Formula	Space group	Case	Theory	Result	expt.
RbKAu4P2	I-4	-	GGA-PBEsol	length of lattice vector a 5.791 Å; unit cell dimension c 14.57 Å; crystal density 6.624 g/cm3; average nearest-neighbor distance 2.663 Å	-
TiGeO4	I-4m2	-	GGA-PBEsol	length of lattice vector a 3.701 Å; unit cell dimension c 9.687 Å; crystal density 4.617 g/cm3; average nearest-neighbor distance 1.902 Å; minimum first-shell distance around Ti 1.923 Å; maximum distance from Ti to its first-shell neighbors 2.005 Å	-
ZnGeN2	R-3m	(10-10) biaxial strain, ε = +1%	r²SCAN	length of lattice vector a 2.953 Å; unit cell dimension c 15.24 Å; crystal density 7.131 g/cm3; average nearest-neighbor distance 2.069 Å; minimum first-shell distance around Ge 2.024 Å; maximum distance from Ge to its first-shell neighbors 2.044 Å	-
ordered Sc0.4In0.4Al0.2N	R-3m	pressure: 4.5 GPa	r²SCAN	length of lattice vector a 3.161 Å; unit cell dimension c 38.40 Å; crystal density 6.243 g/cm3; average nearest-neighbor distance 2.212 Å; minimum first-shell distance around In 2.279 Å; maximum distance from In to its first-shell neighbors 2.283 Å	-
Sn2PtS3Se3	P3m1	+1.2% uniaxial strain along [0001]	r2SCAN+D3(BJ)	length of lattice vector a 3.698 Å; unit cell dimension c 17.65 Å; crystal density 6.080 g/cm3; average nearest-neighbor distance 2.562 Å; minimum first-shell distance around S 2.436 Å; maximum distance from S to its first-shell neighbors 2.585 Å	-
ZrSnPt3Se10	P3m1	pressure: 6 GPa	r2SCAN+D3(BJ)	length of lattice vector a 3.709 Å; unit cell dimension c 25.70 Å; crystal density 8.597 g/cm3; average nearest-neighbor distance 2.558 Å; minimum first-shell distance around Sn 2.655 Å; maximum distance from Sn to its first-shell neighbors 2.670 Å	-
CdGa2O4	P-42m	(001) biaxial strain, ε = +1.2%	r²SCAN	length of lattice vector a 4.388 Å; unit cell dimension c 5.170 Å; crystal density 5.269 g/cm3; average nearest-neighbor distance 1.906 Å; minimum first-shell distance around O 1.858 Å; maximum distance from O to its first-shell neighbors 1.858 Å	unstrained CdGa2O4 (spinel, Fd-3m): density = 6.62 g/cm³ (X-ray density)
W5Ag	Cmmm	+1% biaxial strain in the (001) plane	r²SCAN	length of lattice vector a 4.598 Å; unit-cell edge length b 9.423 Å; unit cell dimension c 4.529 Å; crystal density 17.38 g/cm3; average nearest-neighbor distance 2.724 Å; minimum first-shell distance around W 2.691 Å	-